Calculated properties

Rb2CdHgF6 (rubidium cadmium mercury fluoride) (No. 225) by WC (remark: doubtful: the cell and its end members may not have kept one structure) => E_mix (ref. RbCdF3 and RbHgF3, both Pm-3m) 1.313 meV/atom